compound  case  theory  remark  Zr 3d5/2 XPS binding energy referred to the vacuum level of the surface before adsorption and calibrated to a single measured peak [eV]
bare monoclinic ZrO2(-111)  surface Zr atom (bonded to 6 O, and to Xe of the adsorbate; 1.2 Å below the adsorbate-free surface's top heavy atom) beside reacted XeF2 (split into Xe (on Zr) and 2 × F (on Zr)), coverage 0.75 per nm²  r2SCAN ΔSCF on r2SCAN+rVV10 geometries  its lab check passed, but had no case like this; its calibration, in a metal, may not carry over; other products may be lower; less sure for a transition metal in a compound  186.83